First-principles data

Task: estimate the hybrid DFT (HSE06) result for Sr on Hf's site in monoclinic HfO2 in P21/c (charge -1, spin 1/2, about C1 symmetry, nucleus: Sr with 7 O at 2.28 to 2.48 Å, part of the defect, 2.38 Å from the atom with the most spin) (remark: this charge is never the stable one; the isotropic part lacks core polarization).
Answer: isotropic ⁸⁷Sr hyperfine coupling a -16.9 MHz and axial ⁸⁷Sr hyperfine coupling b (A∥ = a + 2b) -5.53 MHz